crystal	space group	method	E(VB) − E(VB−1) [eV]
Ni3Hf3Sb4	#220	r²SCAN	0.00
calcium magnesium disilicate (CaMgSi2O6)	#15	r²SCAN	0.18